Calculated properties

| crystal | system | functional | remark | Zn 1s binding energy shift in the initial-state approximation, relative to the Zn mean in the pristine film [eV] | initial-state Zn 1s core-level binding energy shift relative to the same atom in the defect-free structure [eV] |
|---|---|---|---|---|---|
| a-In–Ga–Zn–O with cation ratio In:Ga:Zn = 1:2:1 | Zn atom (bonded to 4 O; 3.25 Å from the defect) at interstitial H (charge -1; as a hydroxyl; nearest metals Ga at 2.5 Å, Ga at 2.6 Å, Zn at 2.6 Å, In at 2.8 Å and Ga at 2.8 Å) | r2SCAN meta-GGA | not checked against measurements; a learned potential made the glass; it may ionize in a larger cell; metals trap two of the electrons, and in HSE06 such forms are almost never as stable as charge +1; without the cell's charged background, about 0.2 eV higher per unit of positive charge; with the core hole its sign may differ | -0.19 | -0.02 |
| amorphous InZnO_x (In/Zn = 1/2) | Zn atom (bonded to 4 O; 2.98 Å from the defect) (the lower in shift of 2 such) at an O vacancy (charge 0; the missing O was bonded to 2 In and 2 Zn; nearest metals In at 1.5 Å, Zn at 1.9 Å, In at 2.6 Å, Zn at 3.0 Å and Zn at 3.0 Å) | r2SCAN meta-GGA | not checked against measurements; a learned potential made the glass; with the core hole its sign may differ | 0.55 | 0.10 |
| a-In–Ga–Zn–O with cation ratio In:Ga:Zn = 1:1:2 | Zn atom (bonded to 4 O; 3.95 Å from the defect) at an O vacancy (charge 0; the missing O was bonded to 2 Ga and 1 Zn; nearest metals Ga at 1.5 Å, Ga at 1.8 Å, Ga at 3.2 Å, Zn at 3.3 Å and Zn at 3.4 Å) | r2SCAN meta-GGA | not checked against measurements; a learned potential made the glass; includes a lasting rearrangement of the glass; with the core hole its sign may differ | -0.67 | -0.15 |
| a-In–Ga–Zn–O with cation ratio In:Ga:Zn = 5:1:6 | Zn atom (bonded to 4 O; 3.82 Å from the defect) at an O vacancy (charge +2; the missing O was bonded to 2 In and 2 Zn; nearest metals Zn at 2.3 Å, In at 2.4 Å, Zn at 2.5 Å, In at 2.6 Å and Zn at 3.0 Å) | r2SCAN meta-GGA | not checked against measurements; a learned potential made the glass; without the cell's charged background, about 0.2 eV higher per unit of positive charge; with the core hole its sign may differ | -0.17 | 0.00 |